Calculated properties

According to r2SCAN+rVV10, C12H14CoN4O6 (P-1) has a mean Co spin moment together with the spin it induces in its surroundings of 3 μB.
At the DFT-r2SCAN level, MgAu₂Al₂ (Pmmn, #59) shows an average atomic basin volume of magnesium from Bader analysis of 5.7 Å^3, an average atomic basin volume of gold from Bader analysis of 32.9 Å^3 and an average atomic basin volume of aluminum from Bader analysis of 9.3 Å^3.